| crystal | symmetry | case | functional | remark | result |
|---|---|---|---|---|---|
| Co₅Ni | No. 189 | double counting: fixed, bands: r2scan, kelvin: 600 | r²SCAN+DMFT at 600 K with a fixed double counting, paramagnetic | - | paramagnet's gap by DMFT 0.0 eV; paramagnet's largest lasting local moment along one axis by DMFT 0.70 μB; largest instantaneous local moment along one axis by DMFT 1.57 μB |
| B2 LaIn | - | - | r2SCAN meta-GGA | - | volume 31.0 Å³ per atom |
| HoTi2Al | P63/mmc | - | r2SCAN meta-GGA | - | formation energy 0.07 eV per atom |
| LiVPO₄ | No. 62 | - | r²SCAN+U | - | bulk modulus 99 GPa |
| Fe3Cu5 | I4/mmm | - | r2SCAN meta-GGA | - | volume 11.8 Å³ per atom |
| perovskite NaVF₃ | - | - | r²SCAN+U | - | largest atomic moment 2.27 μB; magnetisation 0.00 T; lead of parallel spins over the best other order -4 meV per magnetic atom |
| K₃SrNb₂Mo₂O₁₂ | No. 43 | double counting: following, bands: pbesol, kelvin: 600 | PBEsol+DMFT at 600 K | - | magnetic ions' share of the states at the poorer edge of the gap by DMFT, taken as 0 if there is no gap or a wide band sets it 0.00 % |
| ScZr₈Co₉Ni₃Sn₉ | No. 157 | - | DFT (PBEsol) | the magnetic order is undecided | net magnetic moment 0.07 μB per atom |